{"compound": "Ru (ruthenium metal)", "space_group": "P6₃/mmc", "system": "cleavage fracture on a (0001) plane decorated with Mn_Ru substitutional defects, 3.95 Mn atoms/nm² (1 per 4 primitive surface cells), charge-neutral supercell, cleaved between atomic layers 2.13 Å apart", "method": "PBEsol on rescaled r2SCAN geometries", "remark": "not checked against measurements", "change in the rigid work of separation per Mn atom (from the pure crystal's) [eV]": -0.19, "peak traction (in rigid separation, estimated at r2SCAN's peak opening) [GPa]": 40.9, "relative change in the peak traction (from the pure crystal's, estimated at r2SCAN's peak opening) [%]": -2.9}